Formula & Space group & Functional & Second-order elastic constant C11 [GPa] & Second-order elastic constant C12 [GPa] & Second-order elastic constant C13 [GPa] & Second-order elastic constant C22 [GPa] & Second-order elastic constant C23 [GPa] & Second-order elastic constant C33 [GPa] \\
\hline
monoclinic NaAuS₂O₈ & P2₁/c, monoclinic & DFT (r2SCAN) & 82.4 & 21.4 & 10.8 & 26.4 & 21.7 & 46.7 \\